Simulation summary

AsO2 [Pnma]
functional: r2SCAN with independent particles and G0W0's gap, at 230 nm
birefringence at 230 nm, if that lies below the direct gap: 0.039
refractive index at 230 nm, if that lies below the direct gap: 1.96